Computed values

Crystal  Space group  Case  Theory  Remark  Valence band maximum below the vacuum level [eV]
Hf1 Se4 Te1  -  two-dimensional crystal  r²SCAN  -  5.82
thallium manganese chloride(001) surface  Pnma, #62  d_slab = 21.7 Å  HSE12s  -  7.07
silicon phosphide  -  two-dimensional crystal  HSEsol  -  6.48
Na1 S1 Se1 Y1(11-20) surface  R3m, #160  d_slab = 4.0 Å  r²SCAN  -  5.79
cesium tetrachloroaluminate(100) surface  Pnma, #62  d_slab = 11.6 Å  GGA-PBEsol  -  7.22
Al1 Li1 P2 S6  C2/c, #15  two-dimensional crystal, 2L  HSEsol  -  7.11
Cu2 Ge1 S2 Te1(100) surface  Imm2, #44  d_slab = 7.8 Å  HSEsol  -  5.65
MnCr2O8  P-3  sheet, 1 layer  r2SCAN+rVV10  -  9.02
As3 Ga2 In3 P2(010) surface  Cm, #8  d_slab = 8.2 Å  GGA-PBEsol  -  5.05
As1 Ba3 Na3 Sb2  -  (10-10) thin film, thickness ≈ 7 Å, indices referred to the ordered cell, Ca substituted for the outermost Ba  PBEsol+D3  -  3.09
CaPtP  Pmc21  (110) surface, 11.5 Å film  r²SCAN  -  3.52
MnSb2O6  P-31m  (11-20) surface, 7.8 Å film  HSE  -  7.16
Al2 Cs2 O7 Sb2(10-11) surface  P-3m1, #164  d_slab = 8.7 Å  HISS  -  5.46
Ag1 Ga1 Se3 Zn1(010) surface  Cm, #8  d_slab = 4.0 Å  N12-SX  doubtful: this k-mesh is coarse for a metal  5.94
Cu2 Ge1 La2 Sn1(11-20) surface  P-6m2, #187  d_slab = 4.4 Å  HSE  doubtful  3.81
In1 Sb2 Se1(010) surface  P-1, #2  d_slab = 7.0 Å  HSE  -  5.00